Calculated properties

Calculations on a complex of fluorine at an interstitial site and substitutional germanium on the gallium site in wurtzite gallium nitride (charge-state-specific ground-state geometry) with DFT (r2SCAN) (remark: the pair may not be bound; not checked against measurements) yield a lowest eigenvalue of the elastic dipole tensor in charge state +2, with the Fermi level at the VBM (positive for lattice expansion) of 11.3 eV, an elastic dipole tensor, middle principal component, q = +2, EF at VBM, positive if the defect expands the lattice of 13.9 eV and a highest elastic dipole principal value for the defect with charge +2, Fermi level at the top of the valence band (expansion positive) of 19.9 eV.
With hybrid DFT (HSE06), we obtain for a complex of a substitutional indium dopant and a substitutional aluminum dopant in diamond cubic silicon (charge-state-specific ground-state geometry) (remark: the pair may not be bound) a lowest eigenvalue of the elastic dipole tensor in charge state -2, with the Fermi level at the VBM (positive for lattice expansion) of 9.7 eV, an elastic dipole tensor, middle principal component, q = -2, EF at VBM, positive if the defect expands the lattice of 10.3 eV and a highest elastic dipole principal value for the defect with charge -2, Fermi level at the top of the valence band (expansion positive) of 10.3 eV.
Calculations on F on O's site next to F on O's site in HfZrO4 (Pc) (an ordered alloy, in its lowest form at each charge) with DD-r²SCAN (remark: the pair may not be bound; not checked against measurements) yield a lowest eigenvalue of the elastic dipole tensor in charge state +2, with the Fermi level at the VBM (positive for lattice expansion) of -3.7 eV, an elastic dipole tensor, middle principal component, q = +2, EF at VBM, positive if the defect expands the lattice of 3.2 eV and a highest elastic dipole principal value for the defect with charge +2, Fermi level at the top of the valence band (expansion positive) of 5.0 eV.
Calculations on substitutional manganese on the hafnium site in monoclinic hafnium oxide (P21/c, monoclinic) (charge-state-specific ground-state geometry) with DFT (r2SCAN) (remark: the supercell may bias an open shell's anisotropy; not checked against measurements) yield a minimum principal component of the elastic dipole tensor for q = 0 (positive = expansive) of -16.4 eV, an intermediate principal elastic dipole component, charge 0 (sign convention: positive = expansive) of -6.1 eV and a maximum eigenvalue of the elastic dipole tensor Pij for q = 0 (positive = expansive) of -0.9 eV.
Calculations on phosphorus at an interstitial site in 4H-silicon carbide (P63mc, hexagonal) (in the most stable geometry along its diffusion pathway) with DFT (r2SCAN) (remark: a rival form or path lies close; not checked against measurements) yield a lowest eigenvalue of the elastic dipole tensor in charge state -1, with the Fermi level at the VBM (positive for lattice expansion) of 24.4 eV, an elastic dipole tensor, middle principal component, q = -1, EF at VBM, positive if the defect expands the lattice of 34.0 eV and a highest elastic dipole principal value for the defect with charge -1, Fermi level at the top of the valence band (expansion positive) of 40.7 eV.
Calculations on Ga on Zn's site next to interstitial O in InGaZnO4 (P2/m) (with its cations ordered, in its lowest form at each charge) with DD-r²SCAN (remark: the pair may not be bound; not checked against measurements) yield a lowest eigenvalue of the elastic dipole tensor in charge state +1, with the Fermi level at the VBM (positive for lattice expansion) of 9.9 eV, an elastic dipole tensor, middle principal component, q = +1, EF at VBM, positive if the defect expands the lattice of 11.5 eV and a highest elastic dipole principal value for the defect with charge +1, Fermi level at the top of the valence band (expansion positive) of 19.4 eV.
Calculations on a complex of oxygen at an interstitial site and a silicon antisite on the nitrogen site in beta-silicon nitride (P63/m, hexagonal) (charge-state-specific ground-state geometry) with hybrid DFT (HSE06) (remark: not checked against measurements) yield a lowest eigenvalue of the elastic dipole tensor in charge state -1, with the Fermi level at the VBM (positive for lattice expansion) of 20.3 eV, an elastic dipole tensor, middle principal component, q = -1, EF at VBM, positive if the defect expands the lattice of 23.1 eV and a highest elastic dipole principal value for the defect with charge -1, Fermi level at the top of the valence band (expansion positive) of 34.7 eV.
Calculations on Al on In's site next to N on O's site in bixbyite In2O3 (Ia-3) (in its lowest form at each charge) with DFT (r2SCAN) (remark: the supercell may bias an open shell's anisotropy; not checked against measurements) yield a minimum principal component of the elastic dipole tensor for q = 0 (positive = expansive) of -11.7 eV, an intermediate principal elastic dipole component, charge 0 (sign convention: positive = expansive) of -10.1 eV and a maximum eigenvalue of the elastic dipole tensor Pij for q = 0 (positive = expansive) of -8.7 eV.